Simulation summary

gaseous TaS2⁻, singlet, anion of: tantalum disulfide; ωB97X-D3(BJ); Ta(center)–S(ligand) distance: 2.187 Å; angle subtended at Ta by two S atoms: 122 degrees